{"formula": "Li16N8OTa2", "sg": "R-3, no. 148", "case": "(10-17) face, N (out of LiTaN2) termination above Li, half a plane of Li, half a plane of Li, N, LiTaN (out of LiTaN2) and 2 Li, from the bulk band edges", "xc": "r2SCAN meta-GGA", "CBM depth below vacuum [eV]": 0.50}
{"formula": "2H-AuAlO2", "sg": "P63/mmc", "case": "(10-11) surface, ending in O over Au (out of AuO) and Al, from the bulk band edges", "xc": "HSE06 hybrid DFT", "CBM depth below vacuum [eV]": 4.07}
{"formula": "ClO3SeSm", "sg": "Pnma, no. 62", "case": "(010) face, O termination above SmSeOCl, from the bulk band edges", "xc": "HSE06 hybrid DFT", "remark": "4f levels left out", "CBM depth below vacuum [eV]": 2.26}
{"formula": "BaSrZn2O2Se2", "sg": "P3m1", "case": "(11-20) surface, ending in BaSrZn2O2Se2 over BaSrZn2O2Se2, from the bulk band edges", "xc": "r2SCAN meta-GGA", "CBM depth below vacuum [eV]": 1.94}
{"formula": "Ca2B2O5", "sg": "P21/c", "case": "(10-3) surface, ending in O (out of CaBO4) over CaBO3 (out of CaBO4) and CaBO, from the bulk band edges", "xc": "HSE06 hybrid DFT", "CBM depth below vacuum [eV]": 0.35}
{"formula": "ScIn(BO3)2", "sg": "R-3", "case": "(01-12) surface, ending in half a plane of B2O2 over 2 O, from the bulk band edges", "xc": "r2SCAN meta-GGA", "CBM depth below vacuum [eV]": 3.35}
{"formula": "O8PbZr3", "sg": "I-42m, no. 121", "case": "(001) face, 2 O termination above PbZr, from the bulk band edges", "xc": "r2SCAN meta-GGA", "CBM depth below vacuum [eV]": 4.90}
{"formula": "KScO2", "sg": "R-3m", "case": "(0001) surface, ending in half a plane of K over O, from the bulk band edges", "xc": "HSE06 hybrid DFT", "remark": "The ionisation energy lies outside the usual range, so it may be wrong; The electron affinity lies outside the usual range, so it may be wrong", "CBM depth below vacuum [eV]": -3.73}
{"formula": "Ba3S2Te", "sg": "P-3m1, no. 164", "case": "(10-11) face, half a plane of Ba termination above S, Ba and Te, from the bulk band edges", "xc": "r²SCAN+rVV10", "CBM depth below vacuum [eV]": 2.07}
{"formula": "PtRb2S2", "sg": "Immm, no. 71", "case": "(010) face, S termination above Rb2Pt, from the bulk band edges", "xc": "HSE06 hybrid DFT", "CBM depth below vacuum [eV]": 2.72}
{"formula": "Ni2Mn3O8", "sg": "C2/m", "case": "(100) surface, ending in Ni over 4 O, from the bulk band edges", "xc": "HSE06 hybrid DFT", "CBM depth below vacuum [eV]": 3.62}
{"formula": "hexagonal WSi2", "sg": "P6222", "case": "(10-11) surface, ending in 2 Si over Si, from the bulk band edges", "xc": "r2SCAN meta-GGA", "CBM depth below vacuum [eV]": 4.45}
{"formula": "MgAgAs-type AuErSn", "case": "(110) face, AuErSn termination above AuErSn, from the bulk band edges", "xc": "HSE06 hybrid DFT", "remark": "4f levels left out", "CBM depth below vacuum [eV]": 3.87}
{"formula": "Ag3PdF7", "sg": "Cm", "case": "(110) surface, ending in F over Ag, F and F, from the bulk band edges", "xc": "HSE06 hybrid DFT", "CBM depth below vacuum [eV]": 5.56}
{"formula": "Cd4SSeTe2", "sg": "I-42m, no. 121", "case": "(102) face, Cd4SSeTe2 termination above Cd4SSeTe2, from the bulk band edges", "xc": "HSE06 hybrid DFT", "CBM depth below vacuum [eV]": 4.56}
{"formula": "F10Se2Sr", "sg": "C2/c, no. 15", "case": "(111) face, F termination above half a plane of F, F (out of SeF2), half a plane of F, half a plane of F, SeF (out of SeF2), half a plane of F, Se and Sr, from the bulk band edges", "xc": "HSE06 hybrid DFT", "CBM depth below vacuum [eV]": 3.74}